Calculated properties

InCl (Cmcm, No. 63) by r²SCAN+rVV10 => interlayer spacing in the crystal 6.06 angstrom, closest interlayer contact distance 3.42 angstrom